Simulation summary

formula	case	functional	remark	formation energy of the energetically most favourable site, charge +1 [eV]	formation energy at the energetically preferred site for net charge -1, taking only the hydride form for the -1 state [eV]
H_i in a-InGaZnO4 (quench rate 3 K/ps)	mean over samples, EF = Ec, versus ½H2	HISS	a learned potential made the glass; not checked against measurements	-0.66	0.38